transition-state theory on r2SCAN+rVV10 predicts that the reaction Ru(tmm)(CO)3 → Ru(tmm)(CO)2* + CO (Ru(tmm)(CO)3 = tricarbonyl(trimethylenemethane)ruthenium) at a full inhibitor layer of aniline (bound by aniline + OH* → C6H6N* + H2O; 4.2 per nm²) on a-HfO2 with an OH site density of 6.7 sites/nm² (1.19 nm² slab cell, gas phase at 10 Pa) (remark: not checked against measurements; a surface atom is drawn up, over an unknown barrier; from a constrained structure, not a true saddle; one patch of a glass that a learned potential made; with estimated vibrations) has an Arrhenius Ea of the reaction from the adsorbed state at 250 °C of 3.48 eV, a log10(A / s⁻¹) for the reaction from the adsorbed state at 250 °C of 13.2, a decadic logarithm of the rate coefficient in s⁻¹ for reaction out of the adsorbed state at 250 °C of -20.4 and a log10 of the reactive uptake coefficient at 250 °C of -34.3.
transition-state theory on r2SCAN+rVV10 predicts that the reaction [C8H17O3P]H* + RuO4 → [C8H17O3P]ORuO2(OH)* at a full inhibitor layer of octylphosphonic acid (bound by OctPO3H2 + NH2* → PC8H18O3* + NH3; 4.3 per nm²), less one molecule per cell, on amorphous Si3N4 with 4.3 NH2 and 4.3 NH per nm² (1.16 nm² cell, gas at 10 Pa) (remark: not checked against measurements; an unconfirmed saddle; its edge-sharing tetrahedra may be unusually reactive; one patch of a glass that a learned potential made; the reference layer relaxed to a lower form; the slab has a lower form; with estimated vibrations) has an Arrhenius Ea of the reaction from the adsorbed state at 250 °C of 0.91 eV, a log10(A / s⁻¹) for the reaction from the adsorbed state at 250 °C of 11.9, a decadic logarithm of the rate coefficient in s⁻¹ for reaction out of the adsorbed state at 250 °C of 3.1, a log10 kr (reverse reaction, kr in s⁻¹) at 250 °C of -5.7 and a log10 of the reactive uptake coefficient at 250 °C of -9.5.
transition-state theory on r2SCAN+rVV10 gives the reaction RuO4 → RuO3* + O* at a full inhibitor layer of 1,2,4-triazole (bound by triazole → C2H2N3* + ½ H2; 5.6 per nm²) on TiN (100), bare (1.78 nm² slab cell, gas phase at 10 Pa) (remark: not checked against measurements; from a constrained structure, not a true saddle; the top may be a constrained point on the way into the layer; with estimated vibrations) an Arrhenius Ea of the reaction from the adsorbed state at 250 °C of 1.06 eV, a log10(A / s⁻¹) for the reaction from the adsorbed state at 250 °C of 12.0, a decadic logarithm of the rate coefficient in s⁻¹ for reaction out of the adsorbed state at 250 °C of 1.8, a log10 kr (reverse reaction, kr in s⁻¹) at 250 °C of -11.3 and a log10 of the reactive uptake coefficient at 250 °C of -9.6.
transition-state theory on optB88-vdW//r2SCAN+rVV10 gives the reaction Ru(EtCp)2 → C14H17Ru* + H* (by C-H scission; Ru(EtCp)2 = bis(ethylcyclopentadienyl)ruthenium) at a full inhibitor layer of acetylacetone (enol) (bound by Hacac → C5H7O2* + ½ H2; 2.7 per nm²) on bare copper(111) (1.48 nm² slab cell, gas phase at 10 Pa) (remark: not checked against measurements; an unconfirmed saddle; the inhibitors move aside, over an unknown barrier; with estimated vibrations) an Arrhenius Ea of the reaction from the adsorbed state at 250 °C of 1.79 eV, a decadic logarithm of the rate coefficient in s⁻¹ for reaction out of the adsorbed state at 250 °C of -3.4, a log10 kr (reverse reaction, kr in s⁻¹) at 250 °C of 8.5 and a log10 of the reactive uptake coefficient at 250 °C of -14.1.
transition-state theory on HSE06-D3(BJ)//r2SCAN+rVV10 predicts that the reaction O-H* + HfCl4 → O-HfCl3* + HCl at a full inhibitor layer of methanesulfonic acid (bound by MeSO3H + OH* → CH3SO3* + H2O; 3.4 per nm²), less one molecule per cell, on a-SiO2 with an OH site density of 4.1 sites/nm² (1.45 nm² slab cell, gas phase at 10 Pa) (remark: not checked against measurements; one patch of a glass that a learned potential made; the slab has a lower form; with estimated vibrations) has an Arrhenius Ea of the reaction from the adsorbed state at 250 °C of 0.87 eV, a decadic logarithm of the rate coefficient in s⁻¹ for reaction out of the adsorbed state at 250 °C of 4.7, a log10 kr (reverse reaction, kr in s⁻¹) at 250 °C of 11.3 and a log10 of the reactive uptake coefficient at 250 °C of -1.1.
transition-state theory on optB88-vdW//r2SCAN+rVV10 predicts that the reaction O-H* + MoO2Cl2 → O-MoO2Cl* + HCl at a full inhibitor layer of tris(dimethylamino)(methyl)silane (bound by SiMe(NMe2)3 + H* → SiC5H15N2* + C2H7N; 1.8 per nm²) on a-Al2O3 with an OH site density of 7.2 sites/nm² (1.11 nm² slab cell, gas phase at 10 Pa) (remark: not checked against measurements; one patch of a glass that a learned potential made; other bonds change too; the slab has a lower form; with estimated vibrations) has an Arrhenius Ea of the reaction from the adsorbed state at 400 °C of 1.17 eV, a decadic logarithm of the rate coefficient in s⁻¹ for reaction out of the adsorbed state at 400 °C of 4.5, a log10 kr (reverse reaction, kr in s⁻¹) at 400 °C of 9.7 and a log10 of the reactive uptake coefficient at 400 °C of -4.3.
transition-state theory on optB88-vdW//r2SCAN+rVV10 gives the reaction Si(nPr)(OMe)3 → C6H15O3Si* + H* (by C-H scission; Si(nPr)(OMe)3 = trimethoxy(propyl)silane) on bare tungsten(110) (1.13 nm² slab cell, gas phase at 10 Pa) (remark: r2SCAN+rVV10 missed its lab check on sticking probabilities; the adsorbed molecule has a nearly broken bond; with estimated vibrations) an Arrhenius Ea of the reaction from the adsorbed state at 250 °C of 0.51 eV and a decadic logarithm of the rate coefficient in s⁻¹ for reaction out of the adsorbed state at 250 °C of 8.7.
transition-state theory on r2SCAN+rVV10 predicts that the reaction Ru(chd)(CO)3 → Ru(chd)(CO)3* (between the inhibitors; Ru(chd)(CO)3 = tricarbonyl(1,3-cyclohexadiene)ruthenium) at a full inhibitor layer of 3-hexyne (bound by hexyne → C6H9* + ½ H2; 3.2 per nm²), less one molecule per cell, on bare ruthenium(0001) (1.57 nm² slab cell, gas phase at 10 Pa) (remark: not checked against measurements; from a constrained structure, not a true saddle; the inhibitors move aside, over an unknown barrier; the top may be a constrained point on the way into the layer; with estimated vibrations) has an Arrhenius Ea of the reaction from the adsorbed state at 250 °C of 0.33 eV, a log10(A / s⁻¹) for the reaction from the adsorbed state at 250 °C of 10.6, a decadic logarithm of the rate coefficient in s⁻¹ for reaction out of the adsorbed state at 250 °C of 7.5 and a log10 of the reactive uptake coefficient at 250 °C of -5.9.
transition-state theory on optB88-vdW//r2SCAN+rVV10 predicts that the reaction PhNMe2 → C8H10N* + H* (by C-H scission; PhNMe2 = N,N-dimethylaniline) on bare molybdenum(110) (1.12 nm² slab cell, gas phase at 10 Pa) (remark: r2SCAN+rVV10 missed its lab check on sticking probabilities) has an Arrhenius Ea of the reaction from the adsorbed state at 250 °C of 0.84 eV, a decadic logarithm of the rate coefficient in s⁻¹ for reaction out of the adsorbed state at 250 °C of 5.3, a log10 kr (reverse reaction, kr in s⁻¹) at 250 °C of -0.9 and a log10 of the reactive uptake coefficient at 250 °C of 0.0.
transition-state theory on ωB97M-V//r2SCAN+rVV10 gives the reaction O-H* + HfCl4 → O-HfCl3* + HCl on a-Ta2O5 with an OH site density of 4.7 sites/nm² (1.27 nm² slab cell, gas phase at 10 Pa) (remark: r2SCAN+rVV10 missed its lab check on sticking probabilities; a lower path may exist; one patch of a glass that a learned potential made; the slab has a lower form; with estimated vibrations) an Arrhenius Ea of the reaction from the adsorbed state at 250 °C of 0.87 eV, a decadic logarithm of the rate coefficient in s⁻¹ for reaction out of the adsorbed state at 250 °C of 5.2, a log10 kr (reverse reaction, kr in s⁻¹) at 250 °C of 8.1 and a log10 of the reactive uptake coefficient at 250 °C of 0.0.
transition-state theory on optB88-vdW//r2SCAN+rVV10 gives the reaction O-H* + Hf(NMe2)4 → O-Hf(NMe2)3* + HNMe2 (Hf(NMe2)4 = tetrakis(dimethylamido)hafnium) at a full inhibitor layer of ethanol (bound by EtOH + OH* → C2H5O* + H2O; 4.5 per nm²), less one molecule per cell, on hydroxylated (-111) surface of monoclinic ZrO2, with 4.5 bridging OH groups per nm² (1.33 nm² slab cell, gas phase at 10 Pa) (remark: not checked against measurements; with estimated vibrations) an Arrhenius Ea of the reaction from the adsorbed state at 250 °C of 0.16 eV, a decadic logarithm of the rate coefficient in s⁻¹ for reaction out of the adsorbed state at 250 °C of 11.5, a log10 kr (reverse reaction, kr in s⁻¹) at 250 °C of 6.8 and a log10 of the reactive uptake coefficient at 250 °C of -0.1.